DFT results

compound, symmetry, functional, result
Sr2GaO3Cl, "P4/nmm, tetragonal", DFT (r2SCAN), single-crystal elastic constant C11 157 GPa; single-crystal elastic constant C12 93.1 GPa; single-crystal elastic constant C13 38.2 GPa; single-crystal elastic constant C33 70.9 GPa; single-crystal elastic constant C44 46.2 GPa; single-crystal elastic constant C66 92.0 GPa
LaSc2Si4, "Immm, orthorhombic", DFT (r2SCAN), single-crystal elastic constant C44 55.3 GPa; single-crystal elastic constant C55 49.5 GPa; single-crystal elastic constant C66 89.6 GPa
K3GdF6, P21/c, DFT (r2SCAN), single-crystal elastic constant C11 51.5 GPa; single-crystal elastic constant C12 30.1 GPa; single-crystal elastic constant C13 20.6 GPa; single-crystal elastic constant C22 62.4 GPa; single-crystal elastic constant C23 20.7 GPa; single-crystal elastic constant C33 48.0 GPa
La4Sn2C, "I4/mmm, tetragonal", DFT (r2SCAN), single-crystal elastic constant C11 110 GPa; single-crystal elastic constant C12 19.4 GPa; single-crystal elastic constant C13 33.3 GPa; single-crystal elastic constant C33 106 GPa; single-crystal elastic constant C44 23.5 GPa; single-crystal elastic constant C66 33.0 GPa